First-principles data

compound	case	theory	remark	isotropic ²⁷Al hyperfine coupling a [MHz]	axial ²⁷Al hyperfine coupling b (A∥ = a + 2b) [MHz]
sapphire (Al2O3)	Ta dopant on an Al site (Ta_Al), charge 0, spin 1, about C3 symmetry, nucleus: Al with 6 O at 1.84 to 1.98 Å, 3.57 Å from the atom with the most spin, mean of 3 alike	r2SCAN on HSE06 geometries	the isotropic part lacks core polarization	11.2	0.75
wurtzite AlN	Sn dopant on an Al site (Sn_Al), charge 0, spin 1/2, about Cs symmetry, nucleus: Al with 4 N at 1.88 to 1.91 Å, 3.0 Å from the atom with the most spin, mean of 2 alike	r2SCAN on HSE06 geometries	this charge is never the stable one; the isotropic part lacks core polarization	-11.5	1.07